Calculated properties

interstitial molecular N2 in amorphous In2O3, site beside a cavity, molecular N2 when q = 0, metal-bonded through only one N, N–In bond length 2.60 Å, n-type limit with E_F at the CBM, vs. N2 gas | DD-PBE0 (remark: a learned potential made the glass; not checked against measurements; without dispersion; one site in one model) | defect formation energy E^f[X^q] for q = 0: 1.78 eV
Pca2₁ ZrO2, coherent with the (001) plane of the polar phase at +1% biaxial strain, in its own most stable orientation | r2SCAN+rVV10 | volume/cation: 34.24 Å3 | mean in-plane stress (tensile positive): 2.9 GPa
(0001) face of beta-Si3N4 carrying 6.0 NH2 sites and 6.0 NH sites per nm², band of the rock of NH2 bonded to Si (the lower in wavenumber of 2 such; 2 modes per cell) at the reacting site after the step N-H* + MoCl5 → N-MoCl4* + HCl, 1.5 nm² per periodic cell | rev-vdW-DF2 (remark: such values missed their lab check in r2SCAN+rVV10; the product may have lower forms; less sure, as it couples to atoms that were held) | intensity-weighted mean harmonic frequency: 776 cm^-1
alpha-aluminium oxide (R-3c, No. 167), C replacing O paired with Si replacing Al, C1 geometry, q = -1 | r2SCAN | C–Si bond length at the defect: 1.721 angstrom | total magnetic moment (spin contribution): 0 Bohr magnetons
SiMe3(NMe2) adsorbed on α-cristobalite SiO2(101) with 4.9 single silanols per nm², coverage 0.61 per nm², intact | ωB97M-V//r2SCAN+rVV10 (remark: the same calculation in r2SCAN+rVV10 missed its lab check) | adsorption energy (negative if bound): -0.98 eV
bare Ir(111) surface, surface Ir atom (bonded to 9 Ir, and to Mo of the adsorbate; 0.1 Å above the adsorbate-free surface's top heavy atom) beside intact adsorbed MoO2Cl2, coverage 0.98 × 10¹⁴ cm⁻² | r2SCAN on r2SCAN+rVV10 geometries (remark: partly dissociated, with a bond stretched by over 18%; at best metastable, as a reacted form is lower) | Q_Bader of Ir (ground state): -0.28 e | q_Bader(Ir) with the core hole (hole charge included): -0.42 e
bare Si(100), with buckled dimers (p(2×2)), band of the antisymmetric deformation of CH3 bonded to N (mixed with the antisymmetric deformation of CH3 bonded to C; scissor of CH2 bonded to C and N; 10 modes per cell) at the reacting site after the step Hf(NEtMe)4 → Hf(NEtMe)3* + NEtMe*, 1.2 nm² cell | rev-vdW-DF2 (remark: the product may have lower forms) | intensity-weighted mean harmonic frequency: 1417 cm^-1
Ir5 adsorbed on single-layer 1T-PtSe2, not reacted with the substrate | rev-vdW-DF2 (remark: the same calculation in r2SCAN+rVV10 missed its lab check; rests on an intact structure that is metastable against reacting with the surface) | energy of the heaped or upright form less the flat-lying form: -1.20 eV
CH3C(CH)CH3 adsorbed on Ru(0001) | r2SCAN+rVV10//rev-vdW-DF2 (remark: the same calculation in rev-vdW-DF2 missed its lab check) | energy of formation from CH4(g) and H2(g): 2.23 eV
ruthenium monoaluminide (RuAl) (Pm-3m, No. 221), Sn diffusion by exchange with a vacancy, replacing ruthenium, with a ruthenium-site vacancy as its partner | r2SCAN (remark: not checked against measurements; may not be converged with the cell's size) | impurity–vacancy binding energy (positive if attractive): 0.25 eV
the gas-phase reaction As(OiPr)3 → AsH(OiPr)2 + Me2CO | ωB97M(2)//PBE0-D3(BJ) (remark: not checked against measurements) | ΔrH(298 K): 99.0 kJ/mol
H2O2 + Si(OH)(GeH3)3 reaction yielding H2O + Si(OH)(GeH3)2(OGeH3) in water, undissociated species, c = 1 mol/L, pure H2O as implicit solvent only | ωB97M-V/C-PCM//B3LYP-D4 (remark: checked against only a few measurements) | reaction Gibbs energy Δ_rG at 25 °C: -443.7 kJ/mol